Computed values

Within rev-vdW-DF2, a single Bi adatom on bare NiSi(010), in the setting Pnma, whose b is the shortest axis (remark: the same calculation in r2SCAN+rVV10 missed its lab check on barriers; the thin slab distorts; the surface is metastable, as it has a lower form) is found to have an adatom migration barrier for hopping in the second most favorable direction of 0.601 eV.